LDA predicts that MnNiAg2 in P4/mmm has a net magnetization of 1.04 μ_B/atom. PBE gives GaTaO4 in Cmc2_1, No. 36 (-1% biaxial strain in the (010) plane) an E(ε) − E(0) of 1.633 meV per atom and an average of the two in-plane principal stresses (tension taken as positive) of -1.833 GPa. PBEsol predicts that LaZn2 in Imma has a mean density of states in a window of roughly ±0.4 eV centred on EF of 0.721 states/eV per atom. PBE gives ScGaO3 in C2/m (+2.4% biaxial strain in the (010) plane) a distance from gallium to the furthest atom in its first coordination sphere of 1.914 Å and an εzz (z normal to the (010) plane) of -1.281 %. revTPSS predicts that MnFe2Ni9 in Cmmm, No. 65 has a net magnetization of 1.25 μ_B/atom. PW91 gives Co6TaGeSi in P-6, No. 174 a computed band gap of 0.00 eV. PBEsol gives Pb3ZrTi2O9 in P4/mmm, No. 123 a volume per atom of 12.8 A^3/atom. PBE gives Cs4BiNbI12 in R-3m, No. 166 (remark: without LO-TO splitting) a highest Γ-point phonon frequency of 188 cm^-1. r2SCAN gives TaNb2AsO10 in Pm, No. 6 an electron effective mass of 0.75 mₑ. PBEsol gives In2NP in P3m1 (-0.8% uniaxial strain along [1-100]) an a of 3.799 Å, a c lattice constant of 6.387 Å, a D_calc of 5.679 g/cc, a mean NN distance of 2.263 Å, a minimum first-shell distance around P of 2.456 Å and a distance from phosphorus to the furthest atom in its first coordination sphere of 2.550 Å. PBEsol gives CoCu in P-6m2, No. 187 (+2% uniaxial strain along [11-20]) (remark: doubtful) a σ (uniaxial, tension positive) of 3.951 GPa. LDA predicts that Mn4Te3Se in Pm-3m, No. 221 (on the lattice of Ca4Te3Se) has a net magnetization of 2.49 μ_B/atom.